Simulation summary

WSeS (space group P-3m1), conduction electrons | HSE06 + spin-orbit coupling | thermopower S with 1e+18 carriers/cm³ at 900 K: -723 uV/K | thermopower S with 1e+19 carriers/cm³ at 900 K: -527 uV/K | thermopower S with 1e+20 carriers/cm³ at 900 K: -331 uV/K | thermopower S with 1e+21 carriers/cm³ at 900 K: -155 uV/K
CsAsF₆ (space group R-3), free holes | r²SCAN + spin-orbit coupling (remark: The holes are so heavy that they may hop rather than move in bands, which the calculation assumes) | thermopower S with 1e+18 carriers/cm³ at 900 K: 943 uV/K | thermopower S with 1e+19 carriers/cm³ at 900 K: 745 uV/K | thermopower S with 1e+20 carriers/cm³ at 900 K: 547 uV/K | thermopower S with 1e+21 carriers/cm³ at 900 K: 347 uV/K
γ-TeO₂ (space group P2₁2₁2₁), conduction electrons | r²SCAN + spin-orbit coupling | thermopower S with 1e+18 carriers/cm³ at 900 K: -689 uV/K | thermopower S with 1e+19 carriers/cm³ at 900 K: -491 uV/K | thermopower S with 1e+20 carriers/cm³ at 900 K: -297 uV/K | thermopower S with 1e+21 carriers/cm³ at 900 K: -126 uV/K
Cd₄BeS₅ (space group I-4), conduction electrons | r²SCAN + spin-orbit coupling | thermopower S with 1e+18 carriers/cm³ at 900 K: -433 uV/K | thermopower S with 1e+19 carriers/cm³ at 900 K: -242 uV/K | thermopower S with 1e+20 carriers/cm³ at 900 K: -91 uV/K